Computed values

Q: What does PBEsol give for Te substituting for P in zinc-blende GaP (F-43m) (1 in 16)?
A: The lattice constant a is 5.473 Å, the mean distance from the doped site to its 4 nearest neighbours is 2.650 Å and the change in volume per atom is 2.112 %.

Q: What does PBEsol give for Mn_Fe in orthorhombic FeNiB2 (Pmn21) (25% Mn)?
A: The density of states within about 0.4 eV of the Fermi level is 0.529 states/eV per atom, the spin polarisation near the Fermi level is -25.73 %, the net spin moment of the cell is 2.823 μB and the largest spin moment on one atom is 1.168 μB.

Task: estimate the PBEsol result for a neutral Ti vacancy in HfTi2N3 (I4/mmm) (30-atom cell).
Answer: mean outward shift of the defect site's first shell of neighbours 0.078 Å and largest shift of a host atom 0.141 Å

Q: What does rev-vdW-DF2 give for Hf2Ti2CN (Cmmm)?
A: The theoretical band gap is 0.00 eV.

Task: estimate the r2SCAN result for the (010) surface plane of marcasite-type CrSb2 (3.4 Å film) (remark: not the ground state; doubtful: it includes the strain energy of another functional's geometry).
Answer: surface energy 0.68 J/m2

Task: estimate the rev-vdW-DF2 result for Sb_S⁰ in paraelectric SbSI (24-atom cell, from the pure elements).
Answer: defect formation energy 1.78 eV

Task: estimate the PBEsol result for tetragonal HfZrTiSiO8 (I-4m2).
Answer: mean electron mass 1.70 m_e

Task: estimate the BLYP result for the (11-20) surface plane of rhombohedral GeBiTe2 (R-3m) (8.3 Å film) (remark: doubtful).
Answer: density of states within about 0.2 eV of the Fermi level 0.463 states/eV per atom